First-principles data

Task: estimate the LDA result for AsS₂ [C2/m] (remark: without LO-TO splitting).
Answer: highest phonon wavenumber at q = 0 (without LO–TO splitting) 456 1/cm

Task: estimate the r2SCAN result for gadolinium indate (GdInO₃) [R3̄c].
Answer: average electron effective mass 0.41 m_0

Q: What does optPBE-vdW give for Y₂Au₂In [Cmmm]?
A: The lowest Γ-point phonon frequency excluding acoustic modes (imaginary reported as negative) is 56.42 1/cm.

Q: What does HSE06 give for TiRhAl₆ [P4/mmm]?
A: The lowest Γ-point phonon frequency excluding acoustic modes (imaginary reported as negative) is 62.96 1/cm.